r²SCAN+rVV10 gives InCs₄I₅ (space group P4) a heat of formation of -1.5 eV atom⁻¹. r²SCAN predicts that Al₂Ca₅ (space group Ibam) has a heat of formation of -0.2 eV atom⁻¹. r²SCAN predicts that the (001) surface of Ag2HgSiSeS3 (space group Cm) has a surface formation energy of 0.3 J/m2. r²SCAN gives WMg₃N₄ (space group Pmn2₁) a heat of formation of -1.1 eV atom⁻¹. r²SCAN gives SnNiSb (space group Pmn2₁) a modulus of rigidity of 29 GPa and a tensile modulus of 78 GPa. r²SCAN gives the (411) surface plane of InPt₈ (space group I4/mmm) a surface formation energy of 1.7 J/m2. HSE gives Sr3RuO6 (space group P21/c) a theoretical energy gap of 1.1 eV. r²SCAN+U gives VCrLaCaO₆ (space group Pc) a bulk modulus B0 of 190 GPa. r²SCAN predicts that the (103) surface plane of PtFe₄ (space group I4/mmm) has a surface formation energy of 2.2 J/m2. HSE predicts that low-temperature WLa₂O₆ has a theoretical energy gap of 4.8 eV. r²SCAN+rVV10 gives NbKS₂ (space group P6₃/mmc) a total magnetic moment per atom of 0.0 μB/atom. DD-RSH-CAM with spin-orbit coupling predicts that cubic spinel zinc indate has an offset of the lowest direct gap above the band gap calculated with DD-RSH-CAM of 0.02 eV.